Computed values

Formula & Symmetry & System & Functional & Remark & Stable q (core site, E$_F$ − E$_V$ = E$_g$/2) [e] & Lowest-formation-energy charge state in the bulk crystal, E$_F$ at midgap [e] & Fermi level above the bulk VBM at which the defect at the core changes between charge states 0 and -1 [eV] & Fermi level above the bulk VBM at which the defect in the bulk changes between charge states +2 and 0 [eV] \\
\hline
silicon & Fd$\bar{3}$m & Ge on an interstitial site at the 90° Lomer dislocation, Burgers vector 1/2⟨110⟩, line along ⟨110⟩, glide plane (001), core structure: 5/7 ring, one defect per 15.4 Å of line & HSE06 on r²SCAN geometries & not checked against measurements; the crystal between the cell's cores is strongly sheared & 0.00 & 2 & 0.74 & 0.63 \\